magnesium–strontium neutral-atom pair in isolation, lowest electronic state found, relative to the separate atoms | scalar-relativistic LDA (remark: not checked against measurements) | energy relative to the separated atoms at R = 3 Å: 0.267 eV | energy relative to the separated atoms at R = 3.25 Å: -0.038 eV | energy relative to the separated atoms at R = 3.5 Å: -0.181 eV | energy relative to the separated atoms at R = 3.75 Å: -0.232 eV
gas-phase NH2⁺ formation via e⁻ + RuF2(NH2) → RuF2 + NH2⁺ + 2e⁻ | ωB97M-V//ωB97X-D3(BJ) (remark: not checked against measurements; a ground state's spin is unsure) | thermochemical onset at 0 K: 13.25 eV
β-gallium oxide, C$_{O}$, threefold (two tetrahedral Ga neighbors) O site, neutral, C relaxed off the site, 1e20 defects/cm³, averaged over directions | HSE06 (partly with r2SCAN force constants) + T-matrix and Boltzmann transport (remark: the same calculation in r2SCAN missed its lab check; probably a little high, from the phonon mesh) | lattice thermal conductivity suppression (1 − κ$_L$/κ$_L$,0) at room temperature: 10 % | additional thermal resistivity at room temperature: 6.8 m K/kW
NiCl$_2$(10$\bar{1}$4) with one added NiCl$_2$ unit, reaction Ni* + pyridine(g) → Ni(py)* (py = pyridine) at the added Ni atom (originally bonded to 4 Cl), 1.44 nm² cell | RPBE//r2SCAN+rVV10 (remark: not checked against measurements; its electronic state is in doubt) | ΔE of ligand uptake: -0.92 eV
amorphous InGaZnO4 of low density (4.75 g/cm³), O atom (neighbours Zn at 1.90 Å (which has 4 O), In at 2.07 Å (4 O), In at 2.08 Å (5 O); 2.93 Å from the defect) at interstitial H (charge -1; as H on metal; nearest metals In at 1.8 Å, Ga at 3.0 Å, Ga at 3.0 Å, In at 3.0 Å and Zn at 3.1 Å) | LAK ΔSCF on r2SCAN geometries (remark: not checked against measurements; a learned potential made the glass; usually not the lowest form at this charge; without the cell's charged background, about 0.2 eV higher per unit of positive charge) | ΔBE(O 1s) relative to the O mean in the defect-free film: -0.62 eV
amorphous Si3N4 with 4.3 NH2 and 4.3 NH per nm², reaction N-H* + Hf(NMe2)4 → N-Hf(NMe2)3* + HNMe2 (first ligand exchange), 1.16 nm² cell | HSE06-D3(BJ)//r2SCAN+rVV10 (remark: not checked against measurements; one patch of a glass that a learned potential made) | energy change from the separated reactants to the separated products, at the energetically preferred site found: -1.41 eV
gas-phase reaction Ga(iPr)Cl2 → GaCl2 + iPr | ωB97M-V//PBE0-D3(BJ) (remark: not checked against measurements) | BDE_298: 279.8 kJ mol⁻¹ | reaction Gibbs free energy at 298 K and 1 bar: 225 kJ mol⁻¹ | reaction Gibbs free energy at 500 K and 1 bar: 186 kJ mol⁻¹ | reaction Gibbs free energy at 700 K and 1 bar: 148 kJ mol⁻¹
the reaction CH2CH* → C2H2* + H* on N/Ti-terminated TiN(100) | harmonic transition-state theory on RPBE//rev-vdW-DF2 | decadic logarithm of the forward rate coefficient in s⁻¹ at 200 °C: -6.7 | decadic logarithm of the forward rate coefficient in s⁻¹ at 300 °C: -3.5 | decadic logarithm of the forward rate coefficient in s⁻¹ at 400 °C: -1.3 | log₁₀(k_−1/s⁻¹), reverse step, per site with θ = 1 for each reacting adsorbate, T = 300 °C: 11.8
amorphous HfO$_2$ with 6.7 OH/nm², reaction WF6 → WF5* + F*, 1.19 nm² cell | HSE06-D3(BJ)//r2SCAN+rVV10 (remark: r2SCAN+rVV10 missed its lab check on barriers; a higher saddle may lie on the way; includes a rearrangement of the surface; one patch of a glass that a learned potential made; other bonds change too) | barrier height measured from the adsorbed state: 0.70 eV
one He atom on free-standing pristine monolayer 1T-HfS2 | transition-state theory on r2SCAN+rVV10 (remark: not checked against measurements; bonds of the sheet break open; rough, by a factor of ten or more; no tunnelling) | log10 of the crossing frequency in s⁻¹ through a single pore from the gas at 1 bar, 25 °C: -53.1 | log10 of the pre-exponential factor in s⁻¹ for permeation per pore from the gas at 1 bar and 25 °C: 5.9 | log10 of the crossing frequency in s⁻¹ through a single pore from the gas at 1 bar, 400 °C: -19.8 | log10 of the pre-exponential factor in s⁻¹ for permeation per pore from the gas at 1 bar and 400 °C: 6.4
arsenic–lanthanum neutral-atom pair in isolation, lowest electronic state found, relative to the separate atoms | scalar-relativistic Hartree-Fock (remark: not checked against measurements) | energy relative to the separated atoms at R = 1.3 Å: 71.18 eV | energy relative to the separated atoms at R = 1.4 Å: 48.65 eV | energy relative to the separated atoms at R = 1.5 Å: 33.16 eV | energy relative to the separated atoms at R = 1.6 Å: 22.29 eV | energy relative to the separated atoms at R = 1.8 Å: 9.427 eV | energy relative to the separated atoms at R = 2 Å: 3.373 eV
Zr$_3$Te (zirconium telluride) (space group I$\bar{4}$), r2SCAN structure | r2SCAN+SOC | ρλ along the a axis at constant λ: 39.7 ×10⁻¹⁶ Ω m² | ρλ along the c axis at constant λ: 51.8 ×10⁻¹⁶ Ω m² | ratio λ/⟨σ⟩ of mean free path to direction-averaged conductivity (constant λ): 43.0 ×10⁻¹⁶ Ω m²